{"compound": "bixbyite In2O3", "space_group": "Ia-3", "system": "Mg on In's site next to a vacancy of In, on the In site with 6 O neighbours at a mean 2.18 Å and the In site with 6 O neighbours at a mean 2.19 Å, net spin 0 μB at charge -2 and 1 μB at charge -3, in a metastable form at charge -2", "method": "DD-r2SCAN", "remark": "one charge is never the lowest (negative U); a lower electronic state was found; the pair isn't bound at some charges; one vibration describes it poorly; such values missed their lab check", "Huang Rhys factor (charge -2, from the geometry of charge -3)": 48, "effective phonon energy (charge -2, along the -2/-3 configuration coordinate) [meV]": 56, "effective phonon energy (charge -3, along the -2/-3 configuration coordinate) [meV]": 34}
{"compound": "low quartz (silicon(IV) oxide)", "system": "defect pair of P on the Si site and a missing Si atom, overall spin moment 0 μB when the defect charge is -1, 1 μB when it is -2", "method": "HISS", "remark": "a lower electronic state was found; one charge is never the lowest (negative U); one vibration describes it poorly; such values missed their lab check", "Huang Rhys factor (charge -1, from the geometry of charge -2)": 120, "effective phonon energy (charge -1, along the -1/-2 configuration coordinate) [meV]": 37, "effective phonon energy (charge -2, along the -1/-2 configuration coordinate) [meV]": 18}
{"compound": "monoclinic hafnium(IV) oxide", "space_group": "P21/c", "system": "interstitial Ni, overall spin moment 1 μB when the defect charge is -1, 0 μB when it is -2", "method": "r2SCAN", "remark": "one charge is never the lowest (negative U); one vibration describes it poorly; from an extrapolated curve; such values missed their lab check", "Huang Rhys factor (charge -2, from the geometry of charge -1)": 37}
{"compound": "β-trisilicon tetranitride", "system": "defect pair of Ti on the Si site and interstitial H, spin state with total moment 1 μB for defect charge 0 and 0 μB for defect charge -1, metastable form of the defect at charge 0", "method": "r2SCAN", "remark": "a lower electronic state was found; one vibration describes it poorly; from an extrapolated curve; such values missed their lab check", "Huang Rhys factor (charge 0, from the geometry of charge -1)": 9.6}
{"compound": "wurtzite AlN", "space_group": "P63mc", "system": "C on Al's site, net spin 0 μB at charge -1 and 1 μB at charge -2, in a metastable form at charge -1", "method": "DD-r2SCAN", "remark": "it has rearranged away from the named sites; one charge is never the lowest (negative U); one vibration describes it poorly; from an extrapolated curve; such values missed their lab check", "Huang Rhys factor (charge -2, from the geometry of charge -1)": 67}
{"compound": "monoclinic ZrO2", "space_group": "P21/c", "system": "N on O's site, on the O site with 3 Zr neighbours at a mean 2.09 Å, net spin 0 μB at charge +1 and 1 μB at charge 0", "method": "DD-r2SCAN", "remark": "one charge is never the lowest (negative U); a lower electronic state was found; one vibration describes it poorly; such values missed their lab check", "Huang Rhys factor (charge +1, from the geometry of charge 0)": 31, "effective phonon energy (charge +1, along the +1/0 configuration coordinate) [meV]": 77, "effective phonon energy (charge 0, along the +1/0 configuration coordinate) [meV]": 39}
{"compound": "sapphire (aluminum(III) oxide)", "system": "Ta on the Al site, overall spin moment 3 μB when the defect charge is -1, 2 μB when it is -2", "method": "DD-r2SCAN", "remark": "one vibration describes it poorly; from an extrapolated curve; such values missed their lab check", "Huang Rhys factor (charge -2, from the geometry of charge -1)": 48}
{"compound": "wurtzite GaN", "space_group": "P63mc", "system": "As on N's site next to B on Ga's site, net spin 0 μB at charge +2 and 1 μB at charge +1", "method": "DD-r2SCAN", "remark": "one vibration describes it poorly; such values missed their lab check", "Huang Rhys factor (charge +2, from the geometry of charge +1)": 18, "effective phonon energy (charge +2, along the +2/+1 configuration coordinate) [meV]": 33, "Huang Rhys factor (charge +1, from the geometry of charge +2)": 49, "effective phonon energy (charge +1, along the +2/+1 configuration coordinate) [meV]": 41, "emission width at 0 K (electron capture at charge +2) [eV]": 0.48}